First-principles data

When As on O's site in alpha-Al2O3 (space group R-3c) is calculated with HSE06 (remark: an unsure finite-size correction; the host's gap may be too narrow; not checked against measurements), the transition level (+5/+3) above E$_v$ is 2.62 eV and the transition level (+5/+3) below E$_c$ is 5.49 eV. We ran optB88-vdW//rev-vdW-DF2 on the surface step Al(CH$_3$)$_3$F* + IrF$_5$* → Al(CH$_3$)$_2$F* + Ir(CH$_3$)F$_5$* on the Al/Ir-terminated (110) face of IrAl (remark: this method puts whole depositions too far uphill) and found that its ΔE of reaction with adsorbates at infinite separation is 0.73 eV. We ran r²SCAN on Rh (space group Fm-3m) (under a constant hydrostatic pressure of 8 GPa, in tension along [111], other stresses relaxed, stress and strain counted from the hydrostatic state) (remark: run without spin, though a magnetic state lies lower at the highest stress; past the first instability in r2SCAN) and found that its transverse strain along [1$\bar{1}$0] at 25% tensile strain is -3.4 % and its transverse strain along [1$\bar{1}$0] at 27.5% tensile strain is -3.7 %. We ran HSE06 on r²SCAN geometries on an O atom (bonded to 1 In and 2 Ga at 1.93 to 2.18 Å) in a-InGaZnO$_4$ cooled at a rate of 270 × 10¹² K/s (quenched structure 1, no defects) (remark: such values missed their lab check; a learned potential made the glass) and found that its ¹⁷O C_Q is 4.50 MHz. We ran r²SCAN-D4//ωB97X-D3(BJ) on the gas-phase dissociation TiMeCl3 → TiCl3 + CH3 (remark: not checked against measurements) and found that its bond cleavage energy at 0 K is 2.29 eV. We ran ωB97M-V/SMD//B3LYP-D4 on the fifth transition state in the aqueous cleavage of the Si-N bond of Si(NH2)2F-N(SiH3)2 (a cluster model of silicon nitride) by H3PO4 (3 further explicit waters, etchant at 1 mol/L, associative path; at this point: 2 H transfers) and found that its Wiberg bond order (WBO) of the silicon–nitrogen bond to the leaving group is 0.55, its charge of the central Si in Knizia's intrinsic atomic orbital scheme is 1.78 e and its charge of the departing N atom in the intrinsic atomic orbital basis is -1.24 e. When a surface F atom (bonded to Si; 0.9 Å below the surface's top heavy atom; one of 7 alike) of α-quartz SiO2(0001) with 9.7 F per nm² is calculated with PBEsol ΔSCF on r²SCAN+rVV10 geometries (remark: its lab check passed, but had no case like this), the F 1s core ionization energy (vacuum-level reference, calibrated using one measured peak) is 693.36 eV. When a surface W atom (bonded to 10 W, and to 2 C of the adsorbate; 0.1 Å above the adsorbate-free surface's top heavy atom) beside the adsorbed product of the step CoCp(CO)2 → Co(C5H5)(CO)* + CO* on bare W(110) surface (θ = 0.88 nm⁻²) is calculated with r²SCAN on r²SCAN+rVV10 geometries (remark: the product may have lower forms), the ground-state Bader charge of W is 0.46 e and the Bader charge on core-ionised W, counting the hole's positive charge is -0.13 e.